Calculated properties

compound, system, theory, remark, ⁷¹Ga quadrupole coupling constant (C_Q) [MHz], asymmetry ηQ of the quadrupole coupling tensor
amorphous InGaZnO4 quenched at 3 K/ps, "Ga atom (bonded to 4 O at 1.84 to 1.90 Å), defect-free, quenched sample 5", r2SCAN meta-GGA, such values missed their lab check; a learned potential made the glass, 17.6, 0.57